First-principles data

Calculations on holes in C₄H₁₄Li₂O₁₂P₄ (C2/c, no. 15) with HSE06 + SOC yield a Seebeck coefficient at 600 K (doping 1e+18 per cm³) of 759 μV/K, a Seebeck coefficient at 600 K (doping 1e+19 per cm³) of 561 μV/K, a Seebeck coefficient at 600 K (doping 1e+20 per cm³) of 362 μV/K and a Seebeck coefficient at 600 K (doping 1e+21 per cm³) of 164 μV/K. Calculations on AuMnBr₄ (P-1, no. 2) with HSE yield a calculated least direct gap of 1.07 eV. Calculations on holes in CeAsO₄F (Pnma, no. 62) with r2SCAN + SOC yield a highest power factor over relaxation time (900 K) of 14 ×10¹⁰ W/(m K² s). Calculations on a native O interstitial in beta-Mo₂NdRbO₈ (under the most favorable growth conditions for the defect) with r2SCAN with HSE06 band edges yield a formation energy with Fermi level at valence band top (charge +1) of 0.73 eV.